Computed values

- amorphous Si3N4 surface bearing 4.3 fluorine atoms and 4.3 NH groups per square nanometer, etch step (*N)SiF3 + CH3F(g) → *N(CH3) + SiF4(g) (CH3F breaking the last Si-N back bond; once the site has reacted with 2 HF), at the silicon atom originally bound to fluorine at 1.57, 1.58 and 1.58 Å and to nitrogen at 1.67 Å, with the 1.67 Å bond being cleaved, 1.16 nm² slab model: r²SCAN+rVV10 (remark: one patch of a glass that a learned potential made; one site of one small amorphous model; the surface is metastable, as it has a lower form) Hirshfeld charge of the reacting Si atom (at the transition state) 0.53 e, Hirshfeld charge of the reacting C atom (at the transition state) 0.10 e, Hirshfeld charge of the reacting F atom (at the transition state) -0.18 e